First-principles data

α-cristobalite SiO2(101) with 4.9 single silanols per nm², band of the O-H stretch of hydrogen-bonded OH bonded to Hf and Si (one mode per cell) at the reacting site before the step O-HfCl3* + H2 → O-HfHCl2* + HCl (earlier: HfCl4 binds at O-H and loses Cl as HCl), 1.6 nm² cell / GGA-PBEsol (remark: such values missed their lab check in r2SCAN+rVV10) / harmonic vibrational frequency 3267 cm-1
o-HfO2 (Pca21), aluminum atom occupying a hafnium lattice site complexed with a scandium atom occupying a hafnium lattice site, charge -1, spin 1/2, about C1 symmetry / PBEsol on HSE06 geometries (remark: this charge is never the stable one; the electron may be partly the host's own) / N↑ − N↓ summed over all Al atoms -0.01 electrons / N↑ − N↓ summed over all Hf atoms -0.01 electrons / N↑ − N↓ summed over all O atoms 1.02 electrons / N↑ − N↓ summed over all Sc atoms 0.00 electrons
unsupported 6-cation-layer Hf0.5Zr0.5O2 (100) slab cleaved from the monoclinic P21/c phase, Hf and Zr in alternate planes, with 1 × (O replaced by 2 F) on each face per 27 Å² cell / one-shot HSE06 on r2SCAN+rVV10 orbitals and geometries (remark: not checked against measurements; the k-mesh can miss a band edge) / ionisation energy (mean of both faces) 9.79 eV / χ (mean of both faces) 4.19 eV
hydroxylated α-Al2O3(0001) slab carrying 15.3 bridging OH groups per square nanometer of surface, Ta atom (in Br5Ta; bonded to 5 Br, and to O of the surface) of reacted TaBr5 (turned into Br5HOTa (with OH from the slab, with no bond to the surface)), coverage 0.73 per nm² / r2SCAN on r2SCAN+rVV10 geometries (remark: other products may be lower) / ground-state Bader charge of Ta 2.42 e
(10-10) surface of GaN with one NH2 bonded to each outermost gallium atom and one H to each outermost nitrogen atom, etch step *Ga + *NH2 + HF(g) + H2O(g) → *Ga-F + H2O(g) + NH3(g) (HF turning NH2 into NH3, with H2O as the proton's relay), 0.99 nm² cell / r2SCAN+rVV10 (remark: not checked against measurements) / E(slab with both reactants co-adsorbed) − E(slab) − ΣE(isolated molecules) -1.56 eV / ΔE_rxn with reactants and products at infinite separation -0.78 eV / reaction energy from separated reactants to separated products at the most favorable site found -0.94 eV / ΔE_rxn from isolated reactants to adsorbed products (before desorption) -1.44 eV
pristine Si(001)(2×1), gain peak (mostly the symmetric Ge-H stretch of GeH2 bonded to Ge) in the infrared difference spectrum (after less before, reacting groups only, field normal to the surface, 20 cm-1 line width) of the step Ge2H6(g) → Ge2H5* + H* (at neighbouring atoms of two dimers in one row (bare Si and bare Ge)), 2.4 nm² cell / r2SCAN+rVV10 (remark: not checked against measurements; the product may have lower forms) / IR intensity gained per cell (single-line equivalent at equal height) 36 km/mol
O-covered Ir(100) at a coverage of 10.2 O atoms/nm², starting from the clean surface, 1.18 nm² cell / r2SCAN+rVV10 (remark: a rebuilt layer, which a real surface needn't reach; this method missed its lab check on level shifts) / work function 6.55 eV / change in surface work function compared with the surface before modification 0.82 eV